When YNbO4 (space group I41/amd) (on the lattice of YVO4) is calculated with r²SCAN, the static dielectric constant ε_0 is 10. We ran r²SCAN on FrRbK2OI2 (space group I4mm) and found that its static dielectric constant ε_0 is 7. When AlInN2 (aluminum indium nitride) (space group P-4m2) (+3% axial strain along [100] at fixed cross-section) is calculated with r2SCAN+D3(BJ), the static dielectric constant ε_0 is 10. When hexagonal Be3N2 is calculated with GGA-PBEsol, the static dielectric constant ε_0 is 19. Experimentally, unstrained GaLaO3 (orthorhombic, Pnma) has a static permittivity of 25 (at 1 MHz). We ran GGA-PBEsol on rhombohedral GaLaO3 (+3.6% axial strain along [1-100] at fixed cross-section) and found that its static dielectric constant ε_0 is 41. We ran GGA-PBEsol on AlInPAs (space group P3m1) (+1.5% shear deformation between [1-100] and [0001]) (remark: doubtful) and found that its static dielectric constant ε_0 is 13. We ran r²SCAN on Ca5Se4Te (space group I4/m) ((001) plane strained biaxially by -3%, remaining dimensions unchanged) and found that its static dielectric constant ε_0 is 11. We ran r²SCAN on CsYCdBr6 (cesium yttrium cadmium bromide) (space group P312) and found that its static dielectric constant ε_0 is 7. When LaKSi2O6 (space group Fm-3m) is calculated with r2SCAN+D3(BJ), the static dielectric constant ε_0 is 22. In experiments on Ba3V2O8 (R-3m) at ambient pressure, the static permittivity is 13 (ceramic, at microwave frequency). When Ba3V2O8 (space group R-3m) (at 8 GPa) is calculated with r²SCAN, the static dielectric constant ε_0 is 14. When Al4SiC4 (space group P63mc) (+2.25% axial strain along [11-20] at fixed cross-section) is calculated with r2SCAN+D3(BJ)-ATM, the static dielectric constant ε_0 is 15. We ran GGA-PBEsol on SnHgK2SSe3 (space group Cm) (remark: doubtful) and found that its static dielectric constant ε_0 is 12.